Computed values

CeTi2O6 (space group P-31m), (11-20) surface, 7.6 Å film
functional: r²SCAN
surface energy: 1.2 J/m2

HfZr2MoC4 (space group R3m), (11-20) surface, 4.8 Å film
functional: N12
remark: doubtful: it includes the strain energy of another functional's geometry
surface energy: 3.3 J/m2

Ga₄BP₄Sb (112̄0) surface (space group #160), d_slab = 7.6 Å
functional: r²SCAN+D4
surface energy: 0.6 J/m2

ZrTiN (space group C2/m), (010) surface, 4.7 Å film
functional: HSEsol
remark: doubtful: it includes the strain energy of another functional's geometry
surface energy: 2.4 J/m2